{"formula": "Ga₃PAsSb", "sg": "Imm2, no. 44", "xc": "r2SCAN", "lowest optical-branch frequency at the BZ center (negative for an imaginary mode) [cm⁻¹]": 64.39}